DFT-r2SCAN predicts that hydrogen interstitial defect in amorphous In-Ga-Zn oxide of metal composition In:Ga:Zn = 3:1:2 (charge +1, hydroxyl O bonded to Zn at 2.14 Å and In at 2.15 and 2.56 Å, next O at 1.79 Å from H) (remark: a learned potential made the glass; this method's wavenumbers just missed their lab check) has an O-H stretching mode frequency (harmonic) of 3448 cm-1, an O-H bond length of 0.979 angstrom and a H Bader charge of 0.59 e.